DFT results

1. hexagonal GaN, substitutional rhenium on the gallium site, charge +3, spin 1/2, about Cs symmetry, nucleus: Ga with 4 N at 1.91 to 2.08 Å, 3.25 Å from the atom with the most spin, mean of 2 alike: PBEsol on HSE06 geometries (remark: the isotropic part lacks core polarization) isotropic ⁶⁹Ga hyperfine coupling a 81.4 MHz, axial ⁶⁹Ga hyperfine coupling b (A∥ = a + 2b) 6.44 MHz
2. beta-Ga<sub>2</sub>O<sub>3</sub>, substitutional gold on the gallium site, charge +1, spin 1/2, on the Ga site with 6 O at a mean 2.00 Å, about C1 symmetry, nucleus: Ga with 4 O at 1.83 to 1.85 Å, 3.42 Å from the atom with the most spin: DD-PBE0 on HSE06 geometries (remark: the isotropic part lacks core polarization) isotropic ⁶⁹Ga hyperfine coupling a -22.1 MHz, axial ⁶⁹Ga hyperfine coupling b (A∥ = a + 2b) 2.72 MHz
3. zinc blende GaAs (F-43m, no. 216), oxygen-hydrogen pair (O<sub>As</sub>–H<sub>i</sub>), charge +1, spin 1/2, about Cs symmetry, nucleus: Ga with 4 As at 2.45 to 2.46 Å, 3.95 Å from the atom with the most spin: PBEsol on HSE06 geometries (remark: this charge is never the stable one; the isotropic part lacks core polarization) isotropic ⁶⁹Ga hyperfine coupling a 85.2 MHz, axial ⁶⁹Ga hyperfine coupling b (A∥ = a + 2b) 5.04 MHz
4. zinc blende GaP, tellurium-hydrogen pair (Te<sub>P</sub>–H<sub>i</sub>), charge +1, spin 1/2, about Cs symmetry, nucleus: Ga with 4 P at 2.36 to 2.62 Å, with the most spin: DD-PBE0 on HSE06 geometries (remark: this charge is never the stable one; the isotropic part lacks core polarization) isotropic ⁶⁹Ga hyperfine coupling a 1153 MHz, axial ⁶⁹Ga hyperfine coupling b (A∥ = a + 2b) 61.2 MHz
5. InGaZnO<sub>4</sub> (P2/m, no. 10), hafnium-lithium pair (Hf<sub>In</sub>–Li<sub>Zn</sub>), Ga and Zn ordered in rows, charge +1, spin 1/2, on the In site with 6 O at a mean 2.19 Å, about C1 symmetry, nucleus: Ga with 5 O at 1.86 to 2.11 Å, 1.97 Å from the atom with the most spin, the lower in isotropic coupling's size of 2 such: r2SCAN on HSE06 geometries (remark: the isotropic part lacks core polarization; in a test radical the isotropic part was over 25% off the all-electron value) isotropic ⁶⁹Ga hyperfine coupling a -59.8 MHz, axial ⁶⁹Ga hyperfine coupling b (A∥ = a + 2b) -1.15 MHz